Calculated properties

potassium scandium bismuth telluride K$_2$ScBiTe$_4$ in P2/m, phosphorus-for-tellurium substitution ($\mathrm{P_{Te}}$) (next to 2 Bi, 3 K and 1 Sc), 1/16 substitution by DFT (LDA) -> theoretical width of the largest electronic gap close to E$_F$ 1.348 eV, theoretical ε(lowest unoccupied) − ε(highest occupied) 0.000 eV
cadmium zinc oxide Cd$_2$ZnO$_3$ in Imm2, sulfur-for-oxygen substitution ($\mathrm{S_{O}}$) (next to 3 Cd and 1 Zn), dopant: S, 6.67% by r2SCAN+D4 -> theoretical width of the largest electronic gap close to E$_F$ 0.321 eV, theoretical ε(lowest unoccupied) − ε(highest occupied) 0.321 eV
β-PbO$_2$ in P4$_2$/mnm, tin-for-lead substitution ($\mathrm{Sn_{Pb}}$), 1/8 substitution by DFT-HSE06 -> theoretical width of the largest electronic gap close to E$_F$ 0.558 eV, theoretical ε(lowest unoccupied) − ε(highest occupied) 0.558 eV [measured: undoped PbO2 (β, P42/mnm): optical gap 1.7 eV]
cesium sodium molybdenum oxide Cs$_3$NaMo$_2$O$_8$ in P-3m1, neutral interstitial helium ($\mathrm{He_{i}}$), cell size N$_{atoms}$ = 28 by SOGGA11 -> theoretical width of the largest electronic gap close to E$_F$ 4.680 eV, theoretical ε(lowest unoccupied) − ε(highest occupied) 4.680 eV
Pb$_2$STe in P-1, antimony-for-lead substitution ($\mathrm{Sb_{Pb}}$) (next to 4 S and 2 Te), 1/16 substitution by DFT-HSE06 -> theoretical width of the largest electronic gap close to E$_F$ 0.944 eV, theoretical ε(lowest unoccupied) − ε(highest occupied) 0.000 eV
scandium indium tungsten oxide ScInW$_2$O$_8$ in P-3m1 by DFT-PBEsol -> theoretical width of the largest electronic gap close to E$_F$ 3.225 eV, theoretical ε(lowest unoccupied) − ε(highest occupied) 3.225 eV
sodium lithium rhodium chloride Na$_2$LiRhCl$_6$ in R3, neutral sodium vacancy defect ($\mathrm{Vac_{Na}}$) (site 1 of 2), cell size N$_{atoms}$ = 30 by r2SCAN+D3(BJ)-ATM -> theoretical width of the largest electronic gap close to E$_F$ 2.038 eV, theoretical ε(lowest unoccupied) − ε(highest occupied) 0.000 eV
Cs$_2$SnBr$_2$Cl$_4$ in I4/mmm, tellurium-for-bromine substitution ($\mathrm{Te_{Br}}$), 1/8 substitution by HSE06+SOC (remark: doubtful: a hybrid seldom loses a moment, so this one has probably kept a false state from its start) -> theoretical width of the largest electronic gap close to E$_F$ 1.845 eV, theoretical ε(lowest unoccupied) − ε(highest occupied) 1.845 eV, total spin moment per cell 0.025 Bohr magnetons, highest spin moment of any atom 0.014 Bohr magnetons
HfZrS$_2$Se$_2$ in P3m1, tellurium-for-selenium substitution ($\mathrm{Te_{Se}}$) (site 4 of 4), 1/16 substitution by GW (G₀W₀@r2SCAN) -> theoretical width of the largest electronic gap close to E$_F$ 0.935 eV, theoretical ε(lowest unoccupied) − ε(highest occupied) 0.935 eV
barium titanium oxide BaTiO$_3$ in C222$_1$, nickel-for-titanium substitution ($\mathrm{Ni_{Ti}}$) (site 1 of 2), 1/6 substitution by AM05 -> theoretical width of the largest electronic gap close to E$_F$ 1.003 eV, theoretical ε(lowest unoccupied) − ε(highest occupied) 1.003 eV [measured: BaTiO3 (P4mm): band gap 3.2 eV (undoped)]
Sn$_4$PtS$_9$Se in P3m1, neutral antisite tin on the sulfur sublattice ($\mathrm{Sn_{S}}$) (site 5 of 9), cell size N$_{atoms}$ = 45 by HISS -> theoretical width of the largest electronic gap close to E$_F$ 0.520 eV, theoretical ε(lowest unoccupied) − ε(highest occupied) 0.520 eV
3R-YCuO$_2$, niobium-for-copper substitution ($\mathrm{Nb_{Cu}}$), dopant: Nb, 14.3% by DFT-r2SCAN (remark: doubtful: the cells may differ in a second way, such as a distortion that only some of them made, so their differences needn't come from the stated change) -> theoretical width of the largest electronic gap close to E$_F$ 0.676 eV, theoretical ε(lowest unoccupied) − ε(highest occupied) 0.513 eV [measured: undoped YCuO2 (phase not stated): optical gap 3.5 eV]